PBEsol ΔSCF on r2SCAN+rVV10 geometries predicts that a C atom (in C2H4O2; bonded to 2 O and C, and to C of the surface) of reacted acetic acid (turned into C3H7O2 (with CH3 from the slab, on Si)) on amorphous SiO2 with 4.1 Si-CH3 groups/nm² (coverage 0.69 × 10¹⁴ cm⁻²) (remark: not checked against measurements; one small patch, and a learned potential made the glass; other products may be lower) has a C 1s binding energy shift relative to C bonded to 2 O and C in gas-phase AcOH of -2.38 eV.